Computed values

formula	case	method	result
tetragonal HfO2 in P42/nmc with Y at 6.25% and Ce at 3.12% of the cation sites and O vacancies at 1.56% of the O sites for charge neutrality	stress-free, one quasi-random Hf29Y2CeO63 cell	r²SCAN+rVV10	effective coordination number of Y 7.8; mean bond length of Y 2.321 Å; effective coordination number of Hf 6.6; mean bond length of Hf 2.134 Å; effective coordination number of Ce 7.8; mean bond length of Ce 2.319 Å
polar orthorhombic (space group No. 29) ZrO2 with Y on 6.25% of cation sites, compensating V_O on 1.56% and uncompensated V_O on 3.12% of O sites	stress-free, one quasi-random Zr30Y2O61 cell	r²SCAN+rVV10	effective coordination number of Y 6.2; mean bond length of Y 2.278 Å; effective coordination number of Zr 6.4; mean bond length of Zr 2.142 Å; effective coordination number of O 3.4; mean bond length of O 2.147 Å
6.25 cat.% Y-doped monoclinic (P21/c) ZrO2 with charge-compensating vacancies on 1.56% of the oxygen sites and the dopants filling consecutive cation planes perpendicular to the c axis of the polar phase	stress-free, Zr30Y2O63 cell	r²SCAN+rVV10	effective coordination number of Y 5.9; mean bond length of Y 2.214 Å; effective coordination number of Zr 6.7; mean bond length of Zr 2.143 Å; effective coordination number of O 3.4; mean bond length of O 2.147 Å
Hf0.5Zr0.5O2:Y (Pca2₁, 6.25% cation-site substitution, 1.56% of O sites vacant for charge balance)	clamped to the polar phase's (111) plane at +3% biaxial strain, in its own lowest orientation, one quasi-random Hf15Zr15Y2O63 cell	r²SCAN+rVV10	effective coordination number of Y 6.4; mean bond length of Y 2.282 Å; effective coordination number of Hf 6.5; mean bond length of Hf 2.141 Å; effective coordination number of Zr 6.3; mean bond length of Zr 2.146 Å